tetragonal HfO₈Zr₃ (space group P422) | DFT (r2SCAN) | CBM effective mass: 0.97 m0
tetragonal Cu₂MoTi₃ (space group P4/mmm) | EAM (force field) (remark: doubtful: it relaxed to a cell whose proportions differ from the given one's by over 8%; without LO-TO splitting) | top zone-centre optical mode: 251 1/cm
monoclinic Ca₂InPt₂ (space group C2/c), (100) face, 14.5 Å slab | DFT (PBEsol) | surface energy σ: 1.12 J/m2
hexagonal Cr₆Ge₆Sc (space group P6/mmm), (101̄1) face, 7.6 Å slab | DFT (r2SCAN) (remark: doubtful: the cells may be in different spin or electronic states, so their differences needn't come from the stated change) | electronic density of states near the Fermi level (within about 0.2 eV): 0.568 states/eV per atom
Ca8RhAg2 (space group C2/m) | PET-OMat-S (machine-learned potential) | K_0: 26 GPa
monoclinic Ni₃Se₄Te₂ (space group C2/m), (010) face, 3.7 Å slab | HSE03 | work function φ: 5.00 eV
triclinic Hf₄N₆TiZr (space group P1̄), chlorine on the nitrogen site (next to 6 Hf), 1/12 substitution | DFT (r2SCAN) | lattice parameter a: 3.229 Å | unit-cell parameter b: 5.584 Å | unit cell dimension c: 8.526 Å | average distance from the dopant site to its 6 nearest neighbors: 2.519 Å | relative variation of the volume per atom: 4.243 %
Zr5Ni2 (space group C2/c), (001) surface, 9.3 Å film | DFT (r2SCAN) | average nearest-neighbor distance: 2.506 Å | distance between the top and bottom atomic planes of the slab: 8.260 Å | minimum distance between any two atoms: 2.421 Å